| compound | space group | case | theory | remark | result |
|---|---|---|---|---|---|
| Au2(SeO3)2(SeO4) | Cmc21 | O vacancy, site 4a at 0 0.29 0.81 | r2SCAN+rVV10 with HSE06 band edges | further charges may be stable | (+2/0) charge transition level above the VBM 0.58 eV; (+2/0) charge transition level below the CBM 2.09 eV |
| In2BaSe4 | I422 | - | r2SCAN+rVV10 | - | one-dimensional rms displacement of Ba atoms at 0 K 0.043 Å; one-dimensional rms displacement of In atoms at 0 K 0.043 Å; one-dimensional rms displacement of Se atoms at 0 K 0.047 Å |
| GaAu7Ge2 | Cmmm | - | DFT (r2SCAN) | - | η of the EFG at Ge 0.12 |
| IrFeMg2O6 | R3 | - | r2SCAN+U | - | rms displacement of Mg along c at 298 K 0.075 Å; root mean square atomic displacement (Mg, ⊥ c, 298 K) 0.070 Å; rms displacement of Fe along c at 298 K 0.066 Å; root mean square atomic displacement (Fe, ⊥ c, 298 K) 0.064 Å; rms displacement of Ir along c at 298 K 0.052 Å; root mean square atomic displacement (Ir, ⊥ c, 298 K) 0.050 Å |